First-principles data

Sr3Nb2O8 (space group R-3m) by SevenNet-0 (machine-learned potential) → energy of formation -2.86 eV per atom
ordered ZrTe0.75Se0.25 (space group No. 6) by r2SCAN meta-GGA → energy of formation -1.11 eV per atom
Au3 Co3 Cu2 Sc8 (space group No. 139) by r2SCAN meta-GGA (remark: doubtful: it includes the strain energy of another functional's geometry) → energy of formation -0.43 eV per atom
Cs1 F1 Sr1 Te1 (space group No. 129) by HSE06 hybrid DFT → energy of formation -2.13 eV per atom
Fe2 Ni3 Pt2 (space group No. 12) by MACE-MPA-0 (machine-learned potential) → energy of formation -0.14 eV per atom
As2 Ba4 Cd1 Sb2 Zn1 (space group No. 8) by PET-OMat-S (machine-learned potential) → energy of formation -0.88 eV per atom
In1 N3 Sc2 (space group No. 129) by r2SCAN meta-GGA → energy of formation -1.44 eV per atom
Mo1 Nb8 V2 (space group No. 12) by HSE06 hybrid DFT (remark: doubtful: it includes the strain energy of another functional's geometry) → energy of formation 0.01 eV per atom
Cr2 Pd1 Te6 (space group No. 162) by r2SCAN meta-GGA (remark: doubtful: it includes the strain energy of another functional's geometry) → energy of formation -0.34 eV per atom
Pd8GaGe2 (space group Immm) by r²SCAN+rVV10 → energy of formation -0.48 eV per atom
Co2WSiGe (space group Cmcm) by BEEF-vdW → energy of formation 0.11 eV per atom
Cd3 Hg3 S2 Se4 (space group No. 1) by r2SCAN meta-GGA → energy of formation -0.49 eV per atom
Ga1 In3 Se2 Te2 (space group No. 6), 2D sheet, layer number N = 1 by r²SCAN+D3(BJ) → energy of formation -0.47 eV per atom
BaSrSn2F12 (space group R-3m) by mBEEF → energy of formation -3.32 eV per atom
Mg1 Ta1 Ti1 (space group No. 129) by vdW-DF3-opt1 → energy of formation 0.07 eV per atom
ordered Hf0.25Zr0.75N (space group No. 12) by r2SCAN meta-GGA → energy of formation -2.00 eV per atom
Pb2O3 (space group Pnma) by r²SCAN+rVV10 → energy of formation -1.12 eV per atom [measured: Pb2O3 (P21/c): formation enthalpy = -491.7 kJ/mol (298 K)]
Al1 Ge5 Ru4 (space group No. 38) by PET-OMat-S (machine-learned potential) → energy of formation -0.16 eV per atom
Co1 Cu2 Pt2 (space group No. 160) by r2SCAN meta-GGA → energy of formation -0.06 eV per atom
Hf3Zr2CN4 (space group I4/mmm) by r²SCAN-L (remark: doubtful: it includes the strain energy of another functional's geometry) → energy of formation -1.73 eV per atom
Ge2 Ni3 Zr1 (space group No. 194) by GGA-PBEsol → energy of formation -0.59 eV per atom
C12 Ca1 (space group No. 191) by SCAN+rVV10 (remark: doubtful: it includes the strain energy of another functional's geometry) → energy of formation -0.08 eV per atom
Au1 Ge2 La1 Pd1 (space group No. 129) by HSE06 hybrid DFT (remark: doubtful: it includes the strain energy of another functional's geometry) → energy of formation -0.85 eV per atom
Co3NiSe4S4 (space group C2/m) by PET-OMat-S (machine-learned potential) (remark: doubtful: it includes the strain energy of another functional's geometry) → energy of formation -0.29 eV per atom
TiV3N4 (space group Pm-3m) by r2SCAN meta-GGA → energy of formation -1.38 eV per atom
Co3 Mo4 (space group No. 191) by GGA-PBEsol → energy of formation -0.02 eV per atom
Al2 B2 Ba1 O7 (space group No. 155) by MACE-MPA-0+D3(BJ) (machine-learned potential) → energy of formation -3.01 eV per atom
Be1 Hg1 S4 Zn2 (space group No. 160) by HSE06 hybrid DFT → energy of formation -0.74 eV per atom
Ga1 Ge1 Nb4 (space group No. 124) by r²SCAN+SOC (remark: doubtful: it includes the strain energy of another functional's geometry) → energy of formation -0.39 eV per atom
Cs1 F6 K1 Rh1 (space group No. 156) by SevenNet-0 (machine-learned potential) (remark: doubtful: it relaxed to a cell whose proportions differ from the given one's by over 8%) → energy of formation -2.20 eV per atom
Au2 Ca1 P2 Sr3 (space group No. 8) by HSE06 hybrid DFT → energy of formation -0.91 eV per atom
Al2 Fe1 Sc1 (space group No. 123) by GGA-PBEsol (remark: doubtful: it relaxed to a cell whose proportions differ from the given one's by over 8%) → energy of formation -0.38 eV per atom